Simulation summary

According to Slack's formula on r2SCAN+U's elastic constants, NiPd4O5 (space group P42/m) has a κ_lat at 300 K from Slack's equation of 1.0 W/mK.
At the Slack's formula on r2SCAN+U's elastic constants level, VOF (space group I4/m) shows a κ_lat at 300 K from Slack's equation of 1.8 W/mK.
According to Slack's formula on r2SCAN's elastic constants, chalcopyrite BeGeP2 has a κ_lat at 300 K from Slack's equation of 30.4 W/mK.
According to Slack's formula on r2SCAN+U's elastic constants, CaCo5O10 (space group C2/c) has a κ_lat at 300 K from Slack's equation of 2.4 W/mK.
According to Slack's formula on r2SCAN+rVV10's elastic constants, wurtzite MgS (space group P63mc) has a κ_lat at 300 K from Slack's equation of 3.6 W/mK.
According to Slack's formula on r2SCAN's elastic constants, LaAcAl2O6 (space group P4/mmm) has a κ_lat at 300 K from Slack's equation of 33.4 W/mK.
At the Slack's formula on r2SCAN's elastic constants level, GaAl4As5 (space group P3m1) shows a κ_lat at 300 K from Slack's equation of 9.3 W/mK.
At the Slack's formula on r2SCAN's elastic constants level, PbBi6O12 (space group P-1) shows a κ_lat at 300 K from Slack's equation of 1.0 W/mK.